1. Bi₂Sb₂TeSe₅ (P1̄): r2SCAN+rVV10 calculated difference between the minimum direct gap and the fundamental band gap of the freestanding monolayer 0.01 eV, single-layer E_vac − E_VBM (E_vac − E_F for a metal) 5.72 eV, vacuum level offset ΔE_vac between the two sides of an isolated layer 0.00 eV, calculated band gap increase from bulk to freestanding monolayer 0.54 eV, net magnetic moment per unit area of a freestanding monolayer 0 μB per nm²